Simulation summary

According to DFT (LDA), B33 ZrNi(010) surface (space group Cmcm) (t_film = 15.0 Å) has a work function φ of 3.86 eV.
Experimentally, TiN (Fm-3m) has a work function of 3.9 eV (device electrode). According to DFT-r2SCAN, TiN(110) surface (t_film = 8.9 Å) has a work function φ of 2.93 eV.
According to DFT-PBE, the (0001) surface of MoPb2 (space group P6222) (12.6 Å film) has a work function φ of 4.15 eV.
According to vdW-DF-C09, a 2D form of TiOBr (space group Pmmn) (2-layer) has a work function φ of 4.67 eV.